Calculated properties

Q: What does r2SCAN+rVV10 give for Sr5Ge2P6 (Pbam, orthorhombic)?
A: The Ge–P nearest-neighbor distance is 2.32 Å and the Sr–P nearest-neighbor distance is 3.00 Å.

Q: What does r2SCAN give for WMo2Ga8 (C2/m)?
A: The N(E_F) is 0.062 per eV per atom.

Q: What does r2SCAN give for CrGeON (P4/mmm, tetragonal)?
A: The O 2p orbital occupancy per atom is 5.0, the centre of gravity of the occupied O 2p states with respect to the Fermi energy is -6.55 eV, the N 2p orbital occupancy per atom is 4.2 and the centre of gravity of the occupied N 2p states with respect to the Fermi energy is -5.30 eV.

Task: estimate the r2SCAN result for neptunium-237 Mössbauer spectra of Ca2NpTaN5 (Cmc21, orthorhombic).
Answer: Np Mössbauer isomer shift with respect to NpAl2 -48 mm/s

Q: What does r2SCAN+U give for SrCoO3 (R-3m, rhombohedral)?
A: The average imaginary part of the interband relative permittivity (800–2500 nm) is 14.

Task: estimate the r2SCAN result for MoIr5Al4 (P4/mmm, tetragonal).
Answer: volume 13.7 Å3/atom

Q: What does r2SCAN give for LuPuO4 (P4/mmm, tetragonal)?
A: The total magnetic moment per atom is 0.50 μ_B/atom.

Q: What does r2SCAN+rVV10 give for CaY2P (R-3m, rhombohedral)?
A: The volume is 31.6 Å3/atom.

Task: estimate the HSE06 result for RbCdGeAs2 (P-1).
Answer: calculated minimum direct band gap 1.44 eV and calculated band gap with SOC 1.34 eV

Q: What does r2SCAN+rVV10 give for SrSnSe2 (P4/mmm, tetragonal)?
A: The m_e* (DOS) is 0.25 m0, the electron effective density of states (Nc) at room temperature is 3.1e+18 cm⁻³, the E_CB2 − E_CB1 is 0.24 eV, the m_h* is 0.058 m0, the hole density-of-states effective mass is 0.078 m0 and the N_v at room temperature is 5.5e+17 cm⁻³.

Q: What does r2SCAN give for Ba2Ir3CuSb4 (P-4m2)?
A: The ε″ (interband, 0.5 eV) is 50, the ε″ (interband, 0.75 eV) is 42, the ε″ (interband, 1 eV) is 27, the ε″ (interband, 1.25 eV) is 20, the ε″ (interband, 1.5 eV) is 16 and the ε″ (interband, 2 eV) is 9.7.

Q: What does r2SCAN give for CaNiAs (I41md, tetragonal)?
A: The volume is 19.0 Å3/atom.